Within rev-vdW-DF2//r2SCAN+rVV10, a neutral Ca atom on Ga's site in GaN(0001) surface with hydrogen adatoms (H on three top atoms in four, 1.05 nm² cell) (remark: r2SCAN+rVV10 missed its lab check; includes a rearrangement of the surface; may include the trapping of the dopant's carrier; other bonds change too; the polar slab has an unscreened field) is found to have a segregation energy from the fifth atomic layer to a covered top-layer site (negative if favourable) of -1.67 eV.